{"formula": "Mg3IrO6", "sg": "R3", "xc": "DFT (r2SCAN)", "calculated direct band gap [eV]": 0.85, "calculated electronic band gap Eg with SOC included [eV]": 0.57}